Crystal  Space group  Case  Method  Remark  Result
CdZn2O3  P21  neutral O interstitial, 24-atom cell, from the pure elements  LDA  -  ΔE_f 1.00 eV
NbTi5  Amm2  (010) surface plane, thickness t = 6.5 Å  r²SCAN  -  E_surf 1.97 J/m^2
Cu2ThBa2Se5  C2/m  (010) surface plane, thickness t = 4.2 Å  HSE06  -  mean NN distance 2.565 Å; vertical distance between the film's topmost and bottommost nuclei 3.095 Å; minimum distance between any two atoms 2.349 Å
AuAgFr2Cl6  I4/mmm  (100) surface plane, thickness t = 14.5 Å  PET-MAD-S 1.6 (machine-learned potential)  -  E_surf 0.26 J/m^2
CaCo2As2  I4/mmm  neutral Co vacancy, 25-atom cell  PBEsol  -  density of states within about 0.4 eV of the Fermi energy 0.693 states/eV per atom; electron spin polarization in an energy window around E_F 5.21 %; total spin magnetic moment of the cell 4.364 μ_B; max. atomic spin moment m_s 0.646 μ_B
RhPd2In4  I4/mmm  neutral Pd vacancy, 28-atom cell, from the pure elements  LDA  doubtful: it includes the strain energy of another functional's geometry  ΔE_f 1.03 eV
Hf3ZrS8  R-3m  sheet, 1 layer  HSE06+D3  -  mean NN distance 2.538 Å; vertical height h between the lowest and highest atoms 2.873 Å; unit-cell parameter a 7.265 Å
PtBaSi3  I4mm  neutral missing Pt atom (v_Pt), pure-element reservoirs, 25-atom supercell  r²SCAN  -  ΔE_f 3.36 eV
Cu5NiPt2  P-4m2  Mn-for-Cu substitution (Mn_Cu) (site 3 of 6), Mn doping level: 5%  PBEsol  -  density of states within about 0.4 eV of the Fermi energy 0.742 states/eV per atom; electron spin polarization in an energy window around E_F -7.22 %; total spin magnetic moment of the cell 5.4 μ_B; max. atomic spin moment m_s 3.639 μ_B
ZnAl2O4 spinel  Fd-3m  Pt substituting for Zn, 1 in 4  PBEsol  -  total spin magnetic moment of the cell 2 μ_B
Hf6N5  C2/m  neutral native Hf interstitial (Hf_i), supercell of 33 atoms, under nitrogen-rich conditions  PBEsol  -  ΔE_f 14.08 eV
TiMgSiO5  P1  -  LC-ωPBE  -  calculated largest gap near E_F 9.997 eV; calculated occupied-unoccupied gap 9.997 eV
stannite-type ZnCu2SiTe4  -  B-for-Si substitution (B_Si), 1 of 4 replaced  BEEF-vdW  doubtful: it includes the strain energy of another functional's geometry  energy of substitution 1.09 eV
ordered Pt2Ge0.2Si0.8  C2/m  -  PBEsol  -  bulk modulus 225 GPa
Ga2Al3N5  Imm2  Cd substituting for Al (site 2 of 2), 1 in 15  PBEsol  -  total spin magnetic moment of the cell 0.938 μ_B; max. atomic spin moment m_s 0.126 μ_B
Sc5TiIn6  Immm  (001) surface, 6.6 Å film  PBEsol  -  calculated E_g 0.00 eV
AlFe2  P-3m1  (0001) surface plane, thickness t = 12.7 Å  PBEsol+DMFT  -  long-time d-shell moment in the paramagnet (maximum over sites) 2.324 μ_B; max. instantaneous d moment 2.552 μ_B
Ba3SiCl2  Immm  (100) surface plane, thickness t = 4.7 Å  HSEsol  doubtful: it includes the strain energy of another functional's geometry  E_surf 0.47 J/m^2
CuAuF6  P2_1/c  (110) surface plane, thickness t = 8.6 Å  OFR2  -  vacuum work function 7.59 eV
Ag3Y2Ba  -  (110) thin film, ~8 Å thick, indexed on the ordered crystal's axes, outermost Ba replaced by Eu  r²SCAN  -  vacuum work function 3.12 eV
Ni3Cs2S4  P6_3/mmc  Br-for-S substitution (Br_S) (site 1 of 2), 1 of 16 replaced  HSE06  -  calculated largest gap near E_F 0.818 eV; calculated occupied-unoccupied gap 0.000 eV; total spin magnetic moment of the cell 1 μ_B; max. atomic spin moment m_s 0.394 μ_B
Sn2Pd8Pt  -  (001) thin film, ~12 Å thick, indexed on the ordered crystal's axes, outermost Pd replaced by Ni  HSE12s  -  total magnetic moment per atom 0.40 Bohr magnetons per atom
HfSn4S9Se  -  neutral Se-on-S antisite (site 3 of 9) in a sheet, 30-atom cell  HSE06  -  vertical height h between the lowest and highest atoms 3.227 Å; average outward relaxation of the first-neighbor shell around the defect 0.017 Å; largest displacement of a host atom 0.133 Å
Mg2BaTe2S  Imm2  -  r²SCAN  -  average volume per atom 29.7 Å³ per atom
TaLi3O4  I-43m  -  SCAN  -  CBM effective mass 1.35 m0
ZrRb2Cl2I4  C2/m  -  PBEsol  without LO-TO splitting  top zone-centre optical mode 309 cm-1
ordered In0.5Ga0.5S0.5Te0.5  R3m  -  r2SCAN+D3(BJ)  -  unit-cell parameter a 3.987 Å; lattice parameter c 24.83 Å; ρ 5.016 g/cm3; mean NN distance 2.588 Å; mean interlayer distance 8.277 Å
KICl2  C2/c  (001) surface plane, thickness t = 4.3 Å  LDA  -  EA 3.83 eV
α-MoNiO4  -  As-for-Ni substitution (As_Ni) (site 2 of 2), 1 of 4 replaced  MVS  doubtful: the moment doesn't fit the electron count, so bands are partly filled on this k-mesh  total spin magnetic moment of the cell 6.12 μ_B; max. atomic spin moment m_s 1.661 μ_B
BSe  R3m  atomically thin sheet, 4-layer-thick film  HISS  -  calculated direct band gap 4.317 eV
MoCaSiO5  C2/c  neutral missing O atom (v_O) (site 3 of 3), 32 atoms/cell  HSE06  doubtful  calculated largest gap near E_F 1.078 eV; total spin magnetic moment of the cell 8 μ_B
Ruddlesden-Popper Ba2SnO4  I4/mmm  Br substituting for O (next to 1 Sn), 1 in 20  HSE06  -  calculated largest gap near E_F 3.547 eV; calculated occupied-unoccupied gap 0.000 eV